Computed values

CuHg2GaSe4 (I-4, no. 82) by r²SCAN+rVV10 -> volume per atom 25.0 Å³/atom
BaMgSe2 (Cmcm) by PET-OMat-S (machine-learned potential) -> volume per atom 30.4 Å³/atom
InNbO4 (Pnc2), +2.4% biaxial strain in the (001) plane by r²SCAN -> computed direct band gap 3.604 eV
Ti2AuAg3 (P4mm), on the lattice of Sc2AuAg3 by AM05 -> total magnetic moment per atom 0.15 μB/atom